Computed values

Q: What does PBEsol give for Rb2CaBr2I2 (I4/mmm, #139) (remark: without LO-TO splitting)?
A: The top optical phonon is 229 cm⁻¹.

Q: What does SevenNet-0 (machine-learned potential) give for Cu8In2Sb (C2/m, #12) (remark: doubtful; without LO-TO splitting)?
A: The top optical phonon is 313 cm⁻¹.